DFT results

| compound | symmetry | case | theory | adsorption energy of whole N2 in RPBE [eV] |
|---|---|---|---|---|
| ZnHf₂N | P6₃/mmc, no. 194 | (101̄0) surface | RPBE | -0.80 |
| InEu₃O | Pm3̄m, no. 221 | (100) surface | RPBE | -1.01 |
| Ir₂La₄I | R3̄m, no. 166 | (0001) surface | RPBE | -0.12 |